Computed values

r2SCAN gives Ti-site Sc at the energy barrier top for 1/3[-12-10] shear on (10-10) in Ti [P6$_{3}$/mmc, #194] (remark: not checked against measurements; this method probably overstates the magnetism) a segregation energy at the site closest to the fault plane (negative = bound) of -0.229 eV. r2SCAN predicts that P_Pt at the (111) CTB in Pt [Fm-3m, #225] (remark: not checked against measurements; a lower structure may be missing) has a segregation energy at the site closest to the fault plane (negative = bound) of -0.453 eV.